r²SCAN gives Ag2Ga2Sn intermetallic [No. 127] a L* (CIELAB colour) of 94, a CIE a* of 1, a b* (CIELAB color) of 1 and a C*_ab of 2.